{"compound": "wurtzite GaSb", "method": "HSE", "remark": "doubtful: it includes the strain energy of another functional's geometry", "ΔE relative to the ZB phase [meV/atom]": 11.05}
{"compound": "AlAs", "space_group": "P4₂/mnm, tetragonal", "method": "GFN1-xTB (tight binding)", "ΔE relative to the ZB phase [meV/atom]": 65.03}